Calculated properties

Q: What does HSE06 on r2SCAN geometries give for an O atom (bonded to 4 In; 3.52 Å from the defect) at interstitial H (charge -1; as H on metal; nearest metals Zn at 1.8 Å, In at 1.9 Å, In at 2.9 Å, In at 3.3 Å and In at 3.4 Å) in non-crystalline In–Ga–Zn oxide with [In]:[Ga]:[Zn] = 10:1:1 (remark: such values missed their lab check; a learned potential made the glass; the structure isn't a minimum in HSE06; usually not the lowest form at this charge)?
A: The electric quadrupole coupling constant C_Q of the O-17 nucleus is -2.76 MHz.

Task: estimate the r²SCAN result for an O atom (bonded to 2 In and 1 Ga; 3.37 Å from the defect) at an O vacancy (charge +2; the missing O was bonded to 2 In and 1 Ga; nearest metals Ga at 2.1 Å, In at 2.3 Å, In at 3.2 Å, In at 3.2 Å and Zn at 4.0 Å) in low-density a-InGaZnO4 (ρ = 4.75 g/cm³) (remark: such values missed their lab check; a learned potential made the glass; includes a lasting rearrangement of the glass).
Answer: electric quadrupole coupling constant C_Q of the O-17 nucleus 4.60 MHz and electric-field-gradient (EFG) asymmetry η 0.68

Q: What does r²SCAN give for an O atom (bonded to 4 In at 2.08 to 2.33 Å) in indium zinc oxide (amorphous, 5 In per 1 Zn) (defect-free, quenched sample 4) (remark: such values missed their lab check; a learned potential made the glass)?
A: The electric quadrupole coupling constant C_Q of the O-17 nucleus is 1.93 MHz and the electric-field-gradient (EFG) asymmetry η is 0.54.

Task: estimate the r²SCAN result for an O atom (bonded to 2 Ga and 1 Zn at 1.83 to 1.93 Å) in gallium zinc oxide (amorphous, 5 Ga per 1 Zn) (defect-free, quenched sample 7) (remark: such values missed their lab check; a learned potential made the glass).
Answer: electric quadrupole coupling constant C_Q of the O-17 nucleus 5.74 MHz and electric-field-gradient (EFG) asymmetry η 0.60

Q: What does HSE06 on r2SCAN geometries give for an O atom (bonded to 4 In; 3.59 Å from the defect) at interstitial H (charge -1; as H on metal; nearest metals Zn at 1.7 Å, In at 2.1 Å, In at 2.2 Å, In at 3.0 Å and In at 3.0 Å) in indium zinc oxide (amorphous, 2 In per 1 Zn) (remark: such values missed their lab check; a learned potential made the glass; usually not the lowest form at this charge)?
A: The electric quadrupole coupling constant C_Q of the O-17 nucleus is -2.98 MHz.

Task: estimate the r²SCAN result for an O atom (bonded to 3 Ga at 1.82 to 1.98 Å) in amorphous Ga2O3 (a-Ga2O3) (defect-free, quenched sample 8) (remark: such values missed their lab check; a learned potential made the glass).
Answer: electric quadrupole coupling constant C_Q of the O-17 nucleus 5.77 MHz and electric-field-gradient (EFG) asymmetry η 0.88

Task: estimate the r²SCAN result for an O atom (bonded to 2 In and 2 Zn at 1.96 to 2.10 Å) in non-crystalline In–Ga–Zn oxide with [In]:[Ga]:[Zn] = 1:2:1 (defect-free, quenched sample 6) (remark: such values missed their lab check; a learned potential made the glass).
Answer: electric quadrupole coupling constant C_Q of the O-17 nucleus -2.17 MHz and electric-field-gradient (EFG) asymmetry η 0.65

Q: What does LAK on r2SCAN geometries give for an O atom (bonded to 1 In, 1 Ga and 1 Zn; 2.65 Å from the defect) at an O vacancy (charge +2; the missing O was bonded to 1 In and 2 Ga; nearest metals Ga at 2.1 Å, In at 2.1 Å, Ga at 2.6 Å, Ga at 3.0 Å and In at 3.5 Å) in non-crystalline In–Ga–Zn oxide with [In]:[Ga]:[Zn] = 1:4:1 (remark: such values missed their lab check; a learned potential made the glass)?
A: The electric quadrupole coupling constant C_Q of the O-17 nucleus is 5.35 MHz.

Task: estimate the LAK on r2SCAN geometries result for an O atom (bonded to 2 In and 2 Ga; 3.49 Å from the defect) at an O vacancy holding one H (charge -1; as H on metal; the missing O was bonded to 2 In, 1 Ga and 1 Zn; nearest metals In at 1.8 Å, In at 2.2 Å, Ga at 2.4 Å, Zn at 2.8 Å and Zn at 3.4 Å) in non-crystalline In–Ga–Zn oxide with [In]:[Ga]:[Zn] = 2:1:3 (remark: such values missed their lab check; a learned potential made the glass; it may ionize in a larger cell; metals trap two of the electrons, and in HSE06 such forms are almost never as stable as charge +1; includes a lasting rearrangement of the glass).
Answer: electric quadrupole coupling constant C_Q of the O-17 nucleus -1.36 MHz

Q: What does HSE06 on r2SCAN geometries give for an O atom (bonded to 3 Ga; 3.08 Å from the defect) at an O vacancy (charge +2; the missing O was bonded to 1 In and 2 Ga; nearest metals In at 2.4 Å, Ga at 2.5 Å, Ga at 2.6 Å, Ga at 2.8 Å and Ga at 3.2 Å) in indium gallium oxide (amorphous, 1 In per 2 Ga) (remark: such values missed their lab check; a learned potential made the glass; includes a lasting rearrangement of the glass)?
A: The electric quadrupole coupling constant C_Q of the O-17 nucleus is 5.95 MHz.

Q: What does HSE06 on r2SCAN geometries give for an O atom (bonded to 3 In at 2.10 to 2.16 Å) in indium gallium oxide (amorphous, 3 In per 1 Ga) (defect-free, quenched sample 6) (remark: such values missed their lab check; a learned potential made the glass)?
A: The electric quadrupole coupling constant C_Q of the O-17 nucleus is 4.12 MHz.

Task: estimate the LAK on r2SCAN geometries result for an O atom (bonded to 2 In and 1 Ga; 2.77 Å from the defect) (the lower in coupling of 2 such) at an O vacancy (charge +2; the missing O was bonded to 2 In and 1 Ga; nearest metals Ga at 2.1 Å, In at 2.4 Å, In at 2.4 Å, In at 3.5 Å and Ga at 3.7 Å) in non-crystalline In–Ga–Zn oxide with [In]:[Ga]:[Zn] = 3:2:1 (remark: such values missed their lab check; a learned potential made the glass).
Answer: electric quadrupole coupling constant C_Q of the O-17 nucleus 3.28 MHz